Computed values

- monoclinic Cs2Cd3I8 (No. 8): r2SCAN+rVV10 mean net atomic charge of Cs from Bader analysis 0.84 e, mean net atomic charge of Cd from Bader analysis 0.80 e, mean net atomic charge of I from Bader analysis -0.51 e
- Ca2Pt5Ag5 (Pmmm): DFT-r2SCAN real part of the dielectric constant at a wavelength of 633 nm -5.7, ε2 at 633 nm 21
- monoclinic BaGe2F6 (No. 15): DFT-r2SCAN number of electrons in occupied 5p states per Ba atom 6.0, occupied Ba 5p band centre relative to the VBM -10.82 eV, number of electrons in occupied 4s states per Ge atom 1.6, occupied Ge 4s band centre relative to the VBM -3.68 eV, number of electrons in occupied 4p states per Ge atom 1.0, occupied Ge 4p band centre relative to the VBM -3.07 eV
- BaTi4Se8 (R-3m): r2SCAN+rVV10 elastic stiffness constant C11 92.4 GPa, elastic stiffness constant C12 18.7 GPa, elastic stiffness constant C13 17.3 GPa, elastic stiffness constant C33 50.2 GPa, elastic stiffness constant C44 14.7 GPa, elastic stiffness constant C14 -7.6 GPa
- Sr5Zn4In (P4/mmm): DFT-r2SCAN unscreened Drude plasma energy 4.68 eV, lowest unscreened intraband plasma energy over electric-field directions 4.16 eV, energy of the lowest-lying plasmon 9.48 eV, localised surface plasmon Q factor (−ε1/ε2) for 633 nm light 0.60, solar absorptance of an opaque sample 32 %, daylight transmittance of a 10 nm film 37 %
- In5Ga2Bi4 (P-1): r2SCAN+rVV10 elastic stiffness constant C45 0.2 GPa, elastic stiffness constant C46 -0.2 GPa, elastic stiffness constant C56 -1.2 GPa
- C7H8O3S (P212121): r2SCAN+rVV10 electron effective mass for density of states calculations 9.6 m0, 300 K effective density of conduction-band states NC 7.4e+20 per cm³, energy distance from the lowest conduction band to the next 0.00 eV, effective mass of holes 5.2 m0, mh* (DOS) 7.3 m0, hole effective density of states (Nv) at room temperature 5e+20 per cm³
- rhombohedral CaNi2CuGa4 (No. 166): DFT-r2SCAN hyperbolic window width 0.00 eV, average interband dielectric loss factor ε″ over the 800–2500 nm band 25
- orthorhombic Sr2FeIr2 (No. 71): DFT-r2SCAN resistivity–mean free path product along the worst axis 59.4 ×10⁻¹⁶ Ω m², transport spin polarisation -9 %
- tetragonal CaSc2In3 (No. 123): DFT-r2SCAN (remark: metallic, and in good metals electrons carry most of the heat) bulk-to-shear modulus ratio 2.18, longitudinal wave velocity 4.09 km s⁻¹, S-wave velocity VS 2.18 km s⁻¹, mean sound velocity vm 2.44 km s⁻¹, Debye temperature (ΘD) 251 K, glass limit of κ_lat 0.56 W/(m·K)
- monoclinic LaRhSi (No. 14): DFT-r2SCAN absorption cross section per particle volume (C_abs/V) for a small sphere immersed in water, 400 to 700 nm 13 μm²/μm³, absorption cross section per particle volume (C_abs/V) for a small sphere immersed in water, 700 to 1350 nm 4.7 μm²/μm³
- triclinic CsInBr3 (No. 2): r2SCAN+rVV10 shifted to the HSE06 gap threshold energy for direct absorption of 1 per micrometer 3.76 eV, calculated absorption onset relative to the band gap 0.09 eV, threshold energy for direct absorption of 10 per micrometer 3.85 eV, direct optical absorption coefficient α at λ = 589 nm 0.00 per μm, ideal solar cell efficiency for a 0.5 μm thick absorber with direct absorption only 0.3 %
- monoclinic CaCuO2 (No. 12): r2SCAN+U largest sphere-integrated spin magnetic moment 0.66 μ_B; vs observed: CaCuO2 (P4/mmm): ordered moment = 0.51 μB (for Cu)
- Zr2Mo4C3As3 (C2/c): DFT-r2SCAN density of states at the Fermi level 0.44 per eV per atom
- tetragonal FrSn2Cl5 (No. 140): r2SCAN+rVV10 CBM effective mass 0.57 m0
- HgCd4Se5 (P3m1): r2SCAN+rVV10 average volume per atom 28.5 Å³/atom
- rhombohedral Na2BaPbBr6 (No. 146): r2SCAN+rVV10 ab-plane effective electron mass 1.1 m0, electron effective mass along c 1.7 m0
- trigonal BaAgMnCl6 (No. 163): r2SCAN+U+rVV10 Cl quadrupolar coupling magnitude 28.3 MHz, highest ν_NQR(Cl) 14.5 MHz
- trigonal Ba3InSb2O9 (No. 164): DFT-r2SCAN reflectance at a wavelength of 450 nm 7 %, reflectance at a wavelength of 550 nm 5 %, reflectance at a wavelength of 633 nm 9 %, reflectance at a wavelength of 650 nm 10 %
- monoclinic Ag2MnP2S6 (No. 15): r2SCAN+rVV10 largest sphere-integrated spin magnetic moment 4.33 μ_B
- tetragonal Hf5Co4Ru (No. 123): DFT-r2SCAN nearest-neighbour Hf–Co distance 2.75 Å, nearest-neighbour Hf–Ru distance 2.78 Å
- RbCrP2Se5S2 (C2): r2SCAN+rVV10 shifted to the HSE06 gap calculated absorption onset relative to the band gap 0.08 eV, threshold energy for direct absorption of 10 per micrometer 2.90 eV, direct optical absorption coefficient α at λ = 589 nm 0.00 per μm, ideal solar cell efficiency for a 0.5 μm thick absorber with direct absorption only 10.5 %
- trigonal Ba3Y2TcO9 (No. 164): DFT-r2SCAN heat of formation -2.99 eV/atom
- cubic GdMg3 (No. 225): DFT-r2SCAN modulus of elasticity in shear 29.1 GPa, Young's modulus (Y) 70.6 GPa, Poisson ratio 0.22, mass density 3.88 g/cm³, inverse volume compressibility 41.4 GPa, Ranganathan–Ostoja-Starzewski anisotropy index 1.5